First-principles data

compound & space group & theory & result \\
\hline
C$_{8}$H$_{6}$FKO$_{3}$ & P2$_{1}$/c, no. 14 & r²SCAN+rVV10 & electron mass (along b) 2.2 m_e; electron mass (along c) 2.3 m_e \\
TlAgTiBr6 & P312 & r²SCAN+rVV10 & electron mass (in the ab plane) 2.7 m_e; electron mass (along c) 2.5 m_e \\
Sn$_{3}$BaO$_{4}$ & P-62c, no. 190 & r2SCAN & electron mass (in the ab plane) 0.53 m_e; electron mass (along c) 1.1 m_e \\
C$_{5}$H$_{9}$NO$_{3}$S & P-1, no. 2 & r²SCAN+rVV10 & electron mass (at 27° from [1−10]) 3.5 m_e; electron mass (at 8° from [111]) 4.3 m_e; electron mass (at 15° from [11−1]) 12 m_e \\
SrLiTeBr & R-3m, no. 166 & r²SCAN+rVV10 & electron mass (in the ab plane) 0.43 m_e; electron mass (along c) 1.1 m_e \\
C$_{3}$H$_{3}$O$_{3}$N$_{3}$ & C2/c, no. 15 & r²SCAN+rVV10 & electron mass (at 10° from c) 2.1 m_e; electron mass (along b) 4.0 m_e; electron mass (at 10° from the normal to the bc plane) 11 m_e \\
Ba2ThPoO6 & R-3 & r2SCAN & electron mass (in the ab plane) 1.3 m_e; electron mass (along c) 0.76 m_e \\
C$_{4}$H$_{4}$CdN$_{4}$O$_{6}$ & P2$_{1}$/c, no. 14 & r²SCAN+rVV10 & electron mass (along b) 1.7 m_e; electron mass (along c) 6.5 m_e \\
C$_{10}$H$_{10}$Cl$_{2}$O$_{3}$ & P2$_{1}$, no. 4 & r²SCAN+rVV10 & electron mass (at 4° from c) 2.1 m_e; electron mass (along b) 3.2 m_e; electron mass (at 4° from the normal to the bc plane) 32 m_e \\
MgBa$_{2}$Te$_{3}$O$_{12}$ & R-3m, no. 166 & r2SCAN & electron mass (in the ab plane) 0.44 m_e; electron mass (along c) 0.37 m_e \\
PaIn$_{2}$BaBr$_{8}$ & P2/m, no. 10 & r²SCAN+rVV10 & electron mass (along b) 11 m_e; electron mass (at 13° from the normal to the bc plane) 17 m_e; electron mass (at 13° from c) 25 m_e \\
Sm$_{2}$SiO$_{4}$Te & P2$_{1}$/c, no. 14 & r2SCAN & electron mass (along c) 1.5 m_e; electron mass (along b) 1.8 m_e; electron mass (normal to the bc plane) 8.6 m_e \\